DFT-PBEsol run on HgZnBa2O4 (P2/m, #10) finished: lattice constant a = 6.666 Å, lattice constant b = 4.088 Å, c lattice constant = 7.085 Å, crystal density = 5.556 g/cm3, mean nearest-neighbour distance = 2.053 Å, conventional unit-cell parameter β = 110.6 °